At the optPBE-vdW level, CuAgIrBr6 (R3) (-2.4% biaxial strain in the (0001) plane) shows a DOS near E$_F$ (about ±0.2 eV) of 0.874 states/eV per atom.
According to SG4, InAlPSb (P21/m) (+1% biaxial strain in the (001) plane) has a DOS near E$_F$ (about ±0.2 eV) of 0.333 states/eV per atom.
At the HSE06 level, Ga4 La3 (Immm) shows a DOS near E$_F$ (about ±0.2 eV) of 0.489 states/eV per atom.
According to r2SCAN, Co2 Cu3 Pd2 (Imm2) (+2% uniaxial strain along [100], other dimensions held) has a DOS near E$_F$ (about ±0.2 eV) of 0.647 states/eV per atom, a spin polarization ratio near the Fermi energy of -54.65 %, a largest on-site spin moment of 2.175 μ_B, an energy relative to the unstrained structure of 3.770 meV per atom and a σ (uniaxial, tension positive) of 4.176 GPa.
At the HSE06 level, Al1 Mg2 Pt1 (P6$_3$/mmc) shows a DOS near E$_F$ (about ±0.2 eV) of 0.208 states/eV per atom, a Hill-averaged shear modulus G$_H$ of 52.20 GPa, a VRH-averaged elastic modulus E of 132.6 GPa, an elastic constant C$_{11}$ of 184.4 GPa, an elastic constant C$_{12}$ of 93.86 GPa and an elastic constant C$_{13}$ of 50.26 GPa.
According to r2SCAN+rVV10, NiCu (P3m1) (at 2 GPa) has a DOS near E$_F$ (about ±0.2 eV) of 0.945 states/eV per atom, an average electron speed at the Fermi level of 3.064 10⁵ m/s, a spin polarization ratio near the Fermi energy of -66.36 % and a largest on-site spin moment of 0.605 μ_B.
At the r2SCAN-L level, Cu1 Er1 Ge1 (P6$_3$/mmc) shows a DOS near E$_F$ (about ±0.2 eV) of 2.103 states/eV per atom, a spin polarization ratio near the Fermi energy of -91.69 % and a largest on-site spin moment of 2.703 μ_B.
According to r2SCAN, Cu1 Pd3 Pt2 (P4/mmm) (+0.8% uniaxial strain along [100]) has a DOS near E$_F$ (about ±0.2 eV) of 1.423 states/eV per atom, an energy relative to the unstrained structure of 0.444 meV per atom and a σ (uniaxial, tension positive) of 1.279 GPa.